DFT results

formula & system & theory & remark & result \\
\hline
an N vacancy near the interface of Si3N4 on the polar faces of Al0.25Ga0.75N & 3.4 Å into the amorphous Si3N4 from interface 1, the metal face, (0001), of Al0.25Ga0.75N against Si3N4, total charge +1, reaction: the N vacancy + H2 → 2 H on its cations & hybrid DFT (HSE06) & one path at one site in one model; not checked against measurements & forward barrier 0.78 eV; reverse barrier 1.70 eV; reaction energy (final less initial state) -0.92 eV \\
regular Si-O bond near the interface of nitrided SiO2 on Si0.75Ge0.25(110) strained to Si & 0.0 Å into the amorphous SiO2 from interface 1, total charge 0, reaction: among the atoms of Si-O + H2, a step that breaks H-H and forms Si-H and O-H & DFT (r2SCAN) & one path at one site in one model; a more direct path may be much lower; not checked against measurements & forward barrier 1.79 eV; reverse barrier 0.55 eV \\
Si dangling bond back-bonded to three Si atoms near the Al$_2$O$_3$/Si(001) interface & 0.5 Å into the Si from interface 2, the lower (001) face of Si against Al2O3, total charge 0, reaction: Si-H → H in one of that atom's back bonds & RPBE & one path at one site in one model; the same calculation in HSE06 missed its lab check & forward barrier 1.54 eV; reverse barrier 0.25 eV; reaction energy (final less initial state) 1.29 eV \\
Si dangling bond back-bonded to three Si atoms near the HfSiO$_4$/Si(001) interface & 0.5 Å into the Si from interface 2, the lower (001) face of Si against HfSiO4, total charge 0, reaction: Si-H + HF → Si-F + H2 & DFT (r2SCAN) & one path at one site in one model; not checked against measurements & forward barrier 1.43 eV; reverse barrier 1.94 eV; reaction energy (final less initial state) -0.51 eV \\
Si DB backed by three O atoms near the Si(001)/SiO$_2$ interface & 3.1 Å into the amorphous SiO2 from interface 1, total charge 0, reaction: Si• + HCl → Si-Cl + H & hybrid DFT (HSE06) & one path at one site in one model; not checked against measurements & forward barrier 0.48 eV; reverse barrier 0.81 eV; reaction energy (final less initial state) -0.33 eV \\
threefold-coordinated As with a dangling bond, bonded to one As, one Ga and one In, near the interface of Al$_2$O$_3$ on the As-terminated In$_{0.5}$Ga$_{0.5}$As(001) surface & 1.4 Å into the In0.5Ga0.5As from interface 2, the lower As-terminated (001) face of In0.5Ga0.5As against Al2O3, total charge 0, reaction: among the atoms of As• + H2S, a step that forms As-S & r2SCAN+rVV10 & one path at one site in one model; a more direct path may be much lower; the start was held apart, and is no minimum; a doubtful saddle; no saddle lies above both ends; not checked against measurements & forward barrier 0.00 eV \\
regular network Si-O bond near the interface of a-SiO$_2$ with an a-La$_2$O$_3$ overlayer & 2.7 Å into the amorphous SiO2 from interface 1, total charge 0, reaction: Si-O + NH3 → Si-NH2 + H-O & r2SCAN+rVV10 & one path at one site in one model; not checked against measurements & forward barrier 2.67 eV; reverse barrier 2.57 eV; reaction energy (final less initial state) 0.09 eV \\
O_3≡Si• defect near the interface of SiO$_2$ on the polar faces of 4H-SiC & 4.6 Å into the amorphous SiO2 from interface 1, the Si face, (0001), of 4H-SiC against SiO2, total charge 0, reaction: Si-H + H2S → Si-SH + H2 & HISS & one path at one site in one model; an end point may not be fully relaxed; not checked against measurements & forward barrier 2.25 eV \\